compound & system & method & remark & mean number of cations bound to N & mean bond length of N [Å] & mean Bader charge of N [e] & shortest distance from N to O vacancy [Å] & shortest distance from N to N [Å] & shortest distance from O vacancy to N [Å] \\
\hline
a free-standing (101) film of 6 cation layers cut from tetragonal (P42/nmc) ZrO2 & indexed on a 3.6 × 3.6 × 5.2 Å cell, with 2 H2O taken up on each face, doped with 2 N for O and 1 O vacancy per 45 Å² cell, dopants in the second cation layer & r²SCAN+rVV10 & not checked against measurements; includes a lasting rearrangement of the host & 4 & 2.150 & -1.70 & 3.37 & 3.49 & 3.39 \\